{"formula": "NiAl2 (100)", "sg": "C2/m, no. 12", "case": "12.8-Å-thick slab", "xc": "DFT-LDA", "remark": "doubtful", "DOS within ~0.2 eV of EF [states/eV per atom]": 0.537}
{"formula": "beta-Nb2C", "sg": "P-31m, no. 162", "case": "substitutional tungsten on the niobium site, 1/18 substitution", "xc": "HSE", "remark": "doubtful: it includes the strain energy of another functional's geometry", "substitution energy E_sub [eV]": 0.55}